DFT results

- 87HfO$_{2}$–13TiO$_{2}$ glass (mol%): DFT (r2SCAN) (remark: a learned potential made the glass) zero-frequency dielectric constant 20.5
- 80.2ZrO$_{2}$–15La$_{2}$O$_{3}$–4.8Ta$_{2}$O$_{5}$ glass (mol%): r²SCAN with HSE06's shift (remark: a learned potential made the glass) calculated E$_{Tauc}$ 5.04 eV, index of refraction at 633 nm 2.149
- amorphous B44Si42Zr14 oxynitride with 47% N: r²SCAN with HSE06's shift (remark: a learned potential made the glass) calculated E$_{Tauc}$ 4.10 eV, index of refraction at 633 nm 1.854
- Co$_{60}$B$_{20}$Fe$_{20}$ glass: DFT (r2SCAN) (remark: a learned potential made the glass) density 8.087 g/cm^3, average CN 12.2, average bond length 2.423 Å, formation energy per atom (E$_{form}$) 0.0108 eV/atom
- amorphous Ge30Se40S30: r²SCAN with HSE06's shift (remark: a learned potential made the glass; this method failed a lab check: Tauc gap, between like materials) calculated E$_{Tauc}$ 1.65 eV
- Y$_{0.86}$Zr$_{0.14}$O$_{0.974}$N$_{0.398}$ glass: r²SCAN with HSE06's shift (remark: a learned potential made the glass) calculated E$_{Tauc}$ 3.40 eV, index of refraction at 633 nm 2.245
- Ge$_{22}$As$_{20}$Se$_{58}$ glass: DFT (r2SCAN) (remark: a learned potential made the glass) zero-frequency dielectric constant 9.16
- amorphous H46C39B15 at 2.179 g/cm³: DFT (r2SCAN) (remark: a learned potential made the glass) zero-frequency dielectric constant 6.71
- amorphous Al56Hf35Nb9 oxide: r²SCAN+rVV10 (remark: a learned potential made the glass) density 5.896 g/cm^3, Young's modulus (Y) 153 GPa, ⟨CN_cation⟩ 5.37, average bond length 1.951 Å, formation energy per atom (E$_{form}$) -3.36 eV/atom
- amorphous Si56Ba34B10 oxide: DFT (r2SCAN) (remark: a learned potential made the glass) zero-frequency dielectric constant 8.08
- 52.9HfO$_{2}$–26.5La$_{2}$O$_{3}$–20.6Ta$_{2}$O$_{5}$ glass (mol%): DFT (r2SCAN) (remark: a learned potential made the glass) zero-frequency dielectric constant 20.9
- amorphous Y74Hf14Al12 oxide: r²SCAN with HSE06's shift (remark: a learned potential made the glass) calculated E$_{Tauc}$ 5.50 eV, index of refraction at 633 nm 1.973